Computed values

| formula | space group | system | expt. | method | remark | specific surface energy [J/m²] |
|---|---|---|---|---|---|---|
| wurtzite zinc(II) sulfide(11-20) | No. 186 | film 5.7 angstroms in thickness | - | DFT (PBE) | doubtful: it includes the strain energy of another functional's geometry | 0.39 |
| ordered Li₂Ge₀.₅Si₀.₅S₃(010) | No. 8 | film 17.7 angstroms in thickness | - | DFT (PBEsol) | doubtful: it includes the strain energy of another functional's geometry | 0.26 |
| LaTiAl₄(11-20) | No. 191 | film 8.9 angstroms in thickness | - | DFT (PBEsol) | - | 1.23 |
| NiZnSn₂(11-20) | No. 164 | film 8.3 angstroms in thickness | - | PET-OMat-S (machine-learned potential) | - | 0.78 |
| Cu₃Al(100) | No. 59 | film 8.5 angstroms in thickness | - | EAM (force field) | - | 1.17 |
| PtNi6 | C2/m | (100) surface, 5.0 Å film | - | DFT-LDA | - | 2.99 |
| LaCu₂Si₂(100) | No. 139 | film 8.3 angstroms in thickness | - | DFT (PBEsol) | doubtful: it includes the strain energy of another functional's geometry | 1.64 |
| zinc-blende gallium(III) phosphide(110) | No. 216 | film 3.8 angstroms in thickness | surface energy = 1.9 J/m² (zinc-blende, (110) face) | DFT (PBE) | - | 0.57 |